Simulation summary

- diffusion of the Si self-interstitial along the coincidence interface of tetragonal WSi2(110) with Ta-terminated WC-type TaN(0001), coincidence-site match of 4:9 surface cells, θ = 0.2°, TaN strain 3.1%, 2.3%: GGA-PBEsol (remark: the same calculation in r2SCAN missed its lab check; an idealized interface) E_seg relative to the same defect in bulk WSi2 (negative = bound) -2.81 eV
- monoclinic ZnGaInO4 (P2/m), Co replacing Ga (Co_Ga), Ga and Zn ordered in rows, charge -1, spin 3/2, about Cs symmetry, nucleus: Ga with 5 O at 1.85 to 2.20 Å, 3.31 Å from the atom with the most spin, mean of 2 alike: r2SCAN on HSE06 geometries (remark: the isotropic part lacks core polarization; in a test radical the isotropic part was over 25% off the all-electron value) ⁶⁹Ga isotropic hyperfine coupling 9.18 MHz, anisotropic part (A∥ − a_iso)/2 of the ⁶⁹Ga hyperfine interaction 0.57 MHz
- gas-phase protolysis Nb((CH3)3CN)(N(CH3)2)3 + (CH3)3CNH2 → Nb((CH3)3CNH)((CH3)3CN)(N(CH3)2)2 + HN(CH3)2: r2SCAN-D4//ωB97X-D3(BJ) (remark: the same calculation in ωB97M-V missed its lab check on transition metals' reaction enthalpies) enthalpy of reaction at 298 K 1.5 kJ mol⁻¹
- the reaction TaF5* → TaF4* + F* on Si-terminated TaSi2(10-12) precovered with 17.7 Ta per nm², 1.53 nm² cell: RPBE//rev-vdW-DF2 (remark: the layer has a lower arrangement that the search missed; the surface itself rearranges; a lower path, on which other bonds change too, may exist) ETS relative to the gas-phase reactant -2.49 eV, ΔΔE_TS (covered − clean, each vs. gas phase) -3.19 eV
- clean Mo(110), O atom (bonded to C and Hf) of intact adsorbed Hf(OiPr)4, coverage 0.65 × 10¹⁴ cm⁻²: RPBE ΔSCF on r2SCAN+rVV10 geometries (remark: not checked against measurements; a charge-transfer final state, so the main line may lie higher) core-level O 1s binding-energy shift (relative to O bonded to C and Hf in gaseous Hf(OiPr)4, after adding the adsorbate-free surface's work function) -0.48 eV
- diamond-cubic Ge, F-C pair (F_i–C_Ge), at the measured lattice, charge -1, C2v symmetry, local vibrational mode: the highest of 3: r²SCAN (remark: the cell may be too small) proportion of the vibrational mode's kinetic energy localised on the carbon of the defect 0.94, proportion of the vibrational mode's kinetic energy localised on the fluorine of the defect 0.03, angular deviation from ⟨100⟩ of the motion of the carbon atom in the defect 0 degrees
- a-GaZnO (Ga:Zn = 5:1), O atom (neighbours Ga at 1.93 Å (which has 5 O), Ga at 1.94 Å (4 O), Ga at 1.97 Å (3 O), Zn at 2.25 Å (6 O); 2.79 Å from the defect) at an O vacancy holding one H (charge -1; as H on metal; the missing O was bonded to 3 Ga; nearest metals Ga at 1.6 Å, Ga at 1.7 Å, Ga at 2.1 Å, Ga at 3.2 Å and Ga at 3.6 Å): LAK on r2SCAN geometries (remark: such values missed their lab check; a learned potential made the glass; metals trap two of the electrons) oxygen-17 quadrupolar coupling C_Q 2.02 MHz, asymmetry parameter η of the electric field gradient tensor 0.67
- unsupported 6-cation-layer Hf0.5Zr0.5O2 (001) slab cleaved from the monoclinic P21/c phase, Hf and Zr in alternate planes, 2×1 cell, bare, doped with 1 Ge for Hf per 53 Å² cell, dopants in the second cation layer at the face with the lower vacuum level before doping: r2SCAN on r2SCAN+rVV10 geometries (remark: not checked against measurements) Ge dopant formation energy with rutile GeO2 as source and monoclinic HfO2 as sink 0.506 eV per Ge, vacuum-level shift on doping at the face where the level was initially higher minus that at the face where it was initially lower -0.12 eV
- tetragonal TiSrO3, W replacing Ti (W_Ti), charge +1, spin 1/2, about C1 symmetry, nucleus: Ti with 6 O at 1.88 to 2.03 Å, 3.95 Å from the atom with the most spin: HSE (remark: hardly checked against measurements for such a metal; some of the distortion may be the host's own; the orbital term is left out, and may be large) axial component of the ⁴⁷Ti hyperfine tensor, (A∥ − a_iso)/2 1.03 MHz
- diffusion of Cl along the fcc Ag Σ5 (310)[001] symmetric tilt GB: GGA-PBEsol (remark: the same calculation in r2SCAN missed its lab check) total activation energy for diffusion along [001] 0.67 eV, total activation energy for diffusion along [1-30] 1.01 eV, minimum activation energy over directions, referenced to bulk diffusion -0.74 eV, Ea,gb(min) − Ea,bulk + ΔE_seg -1.41 eV
- associated pair of Mg-on-Ga and Hf-on-Ga defects in wurtzite GaN, located at the 180° domain wall with wall plane (21-30), IDB* structure, kink-kink separation 2.5 cells, kink-mediated wall motion using the existing kinks, charge q = 0, defect at (0.333, 0.667, 0) + (-0.667, -0.333, 0) in nonpolar-parent fractional coordinates, areal density 1/(87 Å²) on the wall: r2SCAN+rVV10 (remark: not checked against measurements) binding energy of the defect to the domain wall, positive for attraction 0.135 eV, defect energy offset between the two domains, magnitude 0.000 eV
- tetragonal HfSiO4 (I41/amd), Mn replacing Hf (Mn_Hf), charge -1, spin 2, about C2v symmetry, nucleus: Si with 4 O at 1.63 to 1.64 Å, 3.62 Å from the atom with the most spin, mean of 2 alike: HSE (remark: the isotropic part lacks core polarization) isotropic hyperfine interaction with the ²⁹Si nucleus -2.23 MHz, silicon-29 dipolar hyperfine coupling constant (A∥ − A_iso)/2 -0.42 MHz
- vacant O site near the interface of SiO2 on both polar faces of Al0.25Ga0.75N, 5.9 Å into the amorphous SiO2 from interface 1, the metal face, (0001), of Al0.25Ga0.75N against SiO2, total charge 0, reaction: among the atoms of Si-Si + a free H atom, a step that forms Si-H: HSE (remark: one path at one site in one model; a more direct path may be much lower; a doubtful saddle; no saddle lies above both ends; not checked against measurements) barrier height for the reverse reaction 3.23 eV
- O vacancy near the interface between monoclinic ZrO2(001) and amorphous SiO2, ZrO2 on top, 6.2 Å from interface 2 in a-SiO2, coordinated by 2 Si: HSE (remark: one site in one model; includes a wider rearrangement of the stack; not converged with the cell's size; this method missed its lab check; includes rebonding) offset ΔQ of the potential energy minima in the configuration coordinate diagram, +2/0 17.8 amu^½ Å
- amorphous In-Ga-Zn-O (In:Ga:Zn = 2:3:1), O atom (bonded to 1 In and 2 Ga; 2.70 Å from the defect) at an O vacancy holding two H (charge +2; as one H on metal and a hydroxyl; the missing O was bonded to 1 In and 2 Ga; nearest metals Ga at 1.9 Å, In at 1.9 Å, Ga at 3.1 Å, Ga at 3.2 Å and Ga at 3.6 Å): LAK on r2SCAN geometries (remark: such values missed their lab check; a learned potential made the glass; includes a lasting rearrangement of the glass) oxygen-17 quadrupolar coupling C_Q 5.34 MHz
- Si(100)-(2×1), with one H on each dimer atom, after adding 5.1 HF per nm², one impact of a neutral 25 eV Ar atom, incident along the normal, aimed at a point 0.1 Å from the highest Si atom, on a line that passes 1.17 Å from H 1.0 Å above the top and 1.29 Å from H 0.5 Å above the top, slab at 0 K, depths below the host's highest atom, negative above it: r2SCAN molecular dynamics (remark: one trajectory, not a mean) PE gain (t = 1.2 fs) 0.01 eV, PE gain (t = 7.1 fs) 0.21 eV, PE gain (t = 13.1 fs) 1.39 eV, PE gain (t = 19.1 fs) 4.31 eV, PE gain (t = 25.9 fs) 11.88 eV, PE gain (t = 27.2 fs) 11.67 eV
- cubic diamond (C), substitutional W (W_C), charge 0, spin 1, about Td symmetry, nucleus: C with 4 C at 1.54 Å, 3.57 Å from the atom with the most spin, mean of 6 alike: r2SCAN on HSE06 geometries (remark: in a test radical the isotropic part was over 25% off the all-electron value) ¹³C isotropic hyperfine parameter a_iso 0.02 MHz, ¹³C anisotropic hyperfine parameter b (A∥ = a + 2b) 0.43 MHz
- single free-standing layer of hexagonal BN, one impact of a neutral 5 eV F atom, incident along the normal, aimed at a point 0.1 Å from the highest B atom, on a line that passes 0.10 Å from B at the top and 1.38 Å from N at the top, slab at 0 K, at the moment of the greatest force on the projectile: r2SCAN+rVV10 on r2SCAN geometries (remark: not checked against measurements; one trajectory, not a mean) potential energy V (zero for the slab at rest with the projectile far away) 3.23 eV
- unsupported 6-cation-layer (001) slab cleaved from ferroelectric o-Hf0.5Zr0.5O2 (Pca21), polar axis c, Hf and Zr in alternate planes, 1×2 cell, with 2 × (OH⁻ added on the positive face and H⁺ added on the negative face), doped with 1 Y for Hf and 1 interstitial H per 53 Å² cell, dopants in the outermost cation layer at the polarization's positive face: PBEsol on r2SCAN+rVV10 geometries (remark: not checked against measurements; includes a lasting rearrangement of the host) Y solution energy with bixbyite Y2O3 and H2O as sources and monoclinic HfO2 as sink -1.145 eV per Y
- hydroxylated wurtzite ZnO(0001) surface with 5.6 OH per nm² in bridge sites, surface O atom (bonded to H and Zn; accepting 2 H bonds from O; 0.6 Å above the adsorbate-free surface's top heavy atom) beside intact adsorbed H2O, coverage 0.92 × 10¹⁴ cm⁻²: HSE06 ΔSCF on r2SCAN+rVV10 geometries (remark: the slab has an unscreened polarization field; the slab's own field lowers the top's lines by roughly 0.2 eV against the substrate's; a bond of the surface opens) binding energy Eb of the oxygen 1s level with respect to the vacuum level of the surface without adsorbates (calibrated to one measured line) 534.15 eV, O 1s relative binding energy (substrate line set to zero) 1.03 eV
- magnesium and titanium co-doped GaN, hexagonal BN-like polymorph with planarity enforced, 16.7% and 16.7% of cation sites respectively, 0% biaxial strain relative to the wurtzite phase's (0001) plane, one Ga32Mg8Ti8N48 SQS cell: r2SCAN+rVV10 (remark: not checked against measurements) energy relative to the wurtzite film 373.1 meV per formula unit
- TS1 of Si-N scission by HF(aq) (silicon nitride modeled as the cluster Si(NH2)3-NH2), 2 further explicit waters, etchant at 1 mol/L, associative path; at this point: Si-F forms: ωB97M-V/SMD//B3LYP-D4 Wiberg bond order between the central Si and the leaving N 0.79, central Si atomic charge (IAO) 1.75 e, partial charge on the leaving nitrogen from intrinsic atomic orbital analysis -1.06 e, Wiberg index for the partially formed Si-F bond 0.17
- gaseous Co(CH3CH(CH3)O)(CO)3: ωB97X-D3(BJ) electric dipole moment 1.75 D
- clean C54-TiSi2(001) slab, N atom (bonded to 2 C and Ta; N-C 1.45 Å, N-Ta 1.98 Å) of intact adsorbed Ta(NMe2)5, coverage 0.64 × 10¹⁴ cm⁻²: r2SCAN on r2SCAN+rVV10 geometries (remark: the thin slab distorts; the surface is metastable, as it has a lower form; at best metastable, as a reacted form is lower) Bader charge on N in the ground state -1.28 e